DFT results

rhombohedral AuIn (space group R-3m, no. 166)
functional: revPBE
remark: doubtful: it includes the strain energy of another functional's geometry
formation energy from the elements: -0.14 eV atom⁻¹
measured: AuIn (phase not stated): formation enthalpy -10.8 kcal/mol (298.15 K)